When the fourth intermediate in the aqueous cleavage of the In-P bond of In(OH)2(H2O)-PH2 (a cluster model of InP) by acetic acid (3 further explicit waters, etchant at 1 mol/L, a path on which the metal first binds the new group; at this point: with the bond whole and a new group other than water on the metal) is calculated with B3LYP-D4/C-PCM, the In–P_LG distance (LG: leaving group) is 2.732 Å.